Calculated properties

Formula & Space group & System & observed & Method & Remark & Result \\
\hline
Ni$_4$AgCuSn$_2$ & P4/mmm, tetragonal & - & - & SevenNet-l3i5 (machine-learned potential) & doubtful: it relaxed to a cell whose proportions differ from the given one's by over 8% & lowest optical phonon frequency at Γ (imaginary shown as negative) 91.17 cm⁻¹ \\
TiW & Pm-3m, cubic & -0.5% biaxial strain in the (001) plane & - & DFT-PBEsol & - & lowest optical phonon frequency at Γ (imaginary shown as negative) 247.0 cm⁻¹ \\
ordered Hg$_{0.5}$Zn$_{0.5}$Se & R3m, rhombohedral & - & - & DFT-PBE & - & lowest optical phonon frequency at Γ (imaginary shown as negative) 25.75 cm⁻¹ \\
Ba$_2$TiPbO$_6$ & P4mm, tetragonal & - & - & DFT-PBEsol & - & lowest optical phonon frequency at Γ (imaginary shown as negative) 78.79 cm⁻¹; mean clamped-ion dielectric constant 5.811; direction-averaged n(0) 2.411 \\
TiCoSi & P-62m, hexagonal & +1% biaxial strain in the (0001) plane & - & SevenNet-0 (machine-learned potential) & - & lowest optical phonon frequency at Γ (imaginary shown as negative) 102.8 cm⁻¹ \\
Ti2GeO & Cmmm & - & - & MACE-MPA-0 (machine-learned potential) & doubtful: it relaxed to a cell whose proportions differ from the given one's by over 8% & lowest optical phonon frequency at Γ (imaginary shown as negative) -85.34 cm⁻¹ \\
NaNbS$_2$ & P6$_3$/mmc, hexagonal & -2.25% biaxial strain in the (0001) plane & - & revPBE & - & lowest optical phonon frequency at Γ (imaginary shown as negative) 50.62 cm⁻¹ \\
Al2AsSb & R3m & +1.2% shear strain between [0001] and [1-100] & - & PBEsol+D3(BJ) & - & lowest optical phonon frequency at Γ (imaginary shown as negative) 54.05 cm⁻¹ \\
Sc$_5$SbSe$_4$Te$_5$ & Cm, monoclinic & - & - & MACE-MPA-0 (machine-learned potential) & - & lowest optical phonon frequency at Γ (imaginary shown as negative) 46.49 cm⁻¹ \\
ordered Mg$_{0.5}$Zn$_{0.5}$O & R3m, rhombohedral & +0.5% biaxial strain in the (0001) plane & - & rigid-ion Morse (force field) & - & lowest optical phonon frequency at Γ (imaginary shown as negative) 114.8 cm⁻¹ \\
Al$_4$SbPAs$_2$ & Pm, monoclinic & - & - & DFT-PBEsol & - & lowest optical phonon frequency at Γ (imaginary shown as negative) 52.55 cm⁻¹ \\
MgSnN$_2$ (magnesium tin nitride) & P3m1, trigonal & - & - & PBE+D3(BJ) & - & lowest optical phonon frequency at Γ (imaginary shown as negative) 122.8 cm⁻¹ \\
1T-hafnium disulphide & P-3m1, trigonal & +1% uniaxial strain along [1-100] & unstrained HfS2 (CdI2 type, P-3m1): electronic permittivity = 6.2 (in the basal plane, 298 K, infrared reflectance); unstrained HfS2 (P-3m1): refractive index = 2.49 & PBE+D3(BJ) & - & lowest optical phonon frequency at Γ (imaginary shown as negative) 148.4 cm⁻¹; mean clamped-ion dielectric constant 8.926; direction-averaged n(0) 2.988 \\
In$_2$AlP$_2$Sb & I-4m2, tetragonal & -0.75% biaxial strain in the (001) plane & - & PET-MAD-S 1.6 (machine-learned potential) & - & lowest optical phonon frequency at Γ (imaginary shown as negative) 45.35 cm⁻¹ \\
SnGeSiO$_6$ & P2, monoclinic & - & - & rigid-ion Morse (force field) & - & lowest optical phonon frequency at Γ (imaginary shown as negative) -38.44 cm⁻¹ \\
CuAu-I Ga$_{0.5}$Al$_{0.5}$As & - & - & - & DFT-PBEsol & - & lowest optical phonon frequency at Γ (imaginary shown as negative) 80.96 cm⁻¹ \\
WO$_3$ (tungsten(VI) oxide) & P4/nmm, tetragonal & -3% biaxial strain in the (001) plane, other dimensions held & - & DFT-PBE & - & lowest optical phonon frequency at Γ (imaginary shown as negative) -171.4 cm⁻¹ \\
ordered Ga$_{0.5}$Al$_{0.5}$N & P3m1, trigonal & - & - & PET-MAD-S 1.6 (machine-learned potential) & - & lowest optical phonon frequency at Γ (imaginary shown as negative) 190.6 cm⁻¹ \\
Pb$_2$TiSnO$_6$ & P4/mmm, tetragonal & - & - & DFT-PBEsol & - & lowest optical phonon frequency at Γ (imaginary shown as negative) -205.0 cm⁻¹ \\
LaLuO$_3$ (lanthanum lutetium oxide) & P3m1, trigonal & +0.8% uniaxial strain along [0001] & - & DFT-PBE & - & lowest optical phonon frequency at Γ (imaginary shown as negative) 92.74 cm⁻¹; mean clamped-ion dielectric constant 4.489 \\
wurtzite indium(III) arsenide & - & +1% biaxial strain in the (0001) plane & - & GFN1-xTB (tight binding) & - & lowest optical phonon frequency at Γ (imaginary shown as negative) 17.45 cm⁻¹ \\
In3SbP2 & I-4m2 & -1.5% biaxial strain in the (110) plane & - & DFT (r2SCAN) & - & lowest optical phonon frequency at Γ (imaginary shown as negative) 43.53 cm⁻¹ \\
Cd$_3$Se$_2$Te & Cmc2$_1$, orthorhombic & -2.4% uniaxial strain along [100] & - & bond-order (force field) & - & lowest optical phonon frequency at Γ (imaginary shown as negative) 54.76 cm⁻¹ \\
RbMgF$_3$ (rubidium magnesium fluoride) & Pm-3m, cubic & on the lattice of CsMgF3 & - & DFT-PBE & - & lowest optical phonon frequency at Γ (imaginary shown as negative) 111.7 cm⁻¹; mean clamped-ion dielectric constant 2.137; direction-averaged n(0) 1.462; n$_e$ − n$_o$ 0.000 \\